- Ge_1 on clean GaAs(110): PBEsol (remark: the same calculation in r2SCAN+rVV10 missed its lab check on barriers) hopping diffusion barrier in the easiest direction 0.569 eV, hopping diffusion barrier in the second easiest direction 0.928 eV
- single Co adatom on the Ta_0.75Ga_0.25 top layer of Ta(110): PBEsol (remark: not checked against measurements; the added element's arrangement is assumed) hopping diffusion barrier in the easiest direction 1.013 eV, barrier for exchange with a surface atom 0.559 eV
- a single W adatom on Cu(111) with Ti in a quarter of its top layer: RPBE (remark: not checked against measurements; the adatom is metastable, as it's lower once it enters or rearranges the surface; the added element's arrangement is assumed) hopping diffusion barrier in the easiest direction 0.205 eV
- a single Ga adatom on monolayer 1T-SnS2: r²SCAN+rVV10 (remark: this method missed its lab check on barriers; may depend on the cell and k-mesh) hopping diffusion barrier in the easiest direction 0.141 eV